orthorhombic LuCu2ScS4 (Pmc21) | r2SCAN | density: 5.21 g/cm³ | energy above competing phases: 10 meV/atom | cohesive energy: 5.01 eV/atom
RbMn2N2 (I4/mmm) | r2SCAN | density: 4.64 g/cm³ | energy above competing phases: 31 meV/atom | cohesive energy: 3.80 eV/atom | states at Fermi level: 0.88 per eV per atom
orthorhombic Sr2ZnSb2 (Ibam) | PBE | density: 4.96 g/cm³ | energy above competing phases: -51 meV/atom | cohesive energy: 2.79 eV/atom | states at Fermi level: 0.031 per eV per atom
rhombohedral Sr4HgCdPb2 (R-3m) | r2SCAN | density: 6.71 g/cm³ | energy above competing phases: 2 meV/atom | cohesive energy: 2.45 eV/atom | states at Fermi level: 0.033 per eV per atom